Computed values

At the rev-vdW-DF2 level, the reaction Sc(CH3NC(CH3)NCH2)* → Sc* + CH3NC(CH3)NCH2* on Sc/Si-terminated ScSi(010) (axes c < a < b) (remark: this method missed its lab check; the program warned about an electronic state) shows a forward barrier E_a,fwd, referenced to the adsorbed reactant of 1.63 eV.
According to rev-vdW-DF2, iodine adatom on the (110) face of IrAl with both aluminum and iridium in the terminating layer (remark: this method missed its lab check on binding energies) has an adsorption Gibbs free energy ΔG_ads(T, p) at T = 200 °C and p = 10 Pa, harmonic approximation of -1.94 eV, an adsorption Gibbs free energy ΔG_ads(T, p) at T = 300 °C and p = 10 Pa, harmonic approximation of -1.73 eV and an adsorption Gibbs free energy ΔG_ads(T, p) at T = 400 °C and p = 10 Pa, harmonic approximation of -1.53 eV.
At the ωB97M-V//ωB97X-D3(BJ) level, the gas-phase dissociation Ti(CF3)(OMe)3 → Ti(OMe)3 + CF3 (remark: not checked against measurements) shows an energy required to break the bond at T = 0 K of 2.58 eV.
According to PBE0-D3(BJ)//ωB97X-D3(BJ), the gas-phase dissociative ionization e⁻ + TeCl(SMe) → TeCl + SMe⁺ + 2 e⁻ (remark: not checked against measurements) has a thermodynamic threshold (T = 0 K) of 11.36 eV.